Calculations on Fe5Ga2Si (space group I4/mmm, tetragonal) ((001) in-plane biaxial strain of +1.5%, no out-of-plane cell relaxation) with GGA-PBEsol yield a total energy per atom referenced to zero strain of 7.570 meV atom⁻¹ and an average in-plane stress (tensile positive) of 7.460 GPa.
With r²SCAN, we obtain for Mn3Cd11 (space group C2/m, monoclinic) a net magnetic moment μ of 0.82 μB per atom.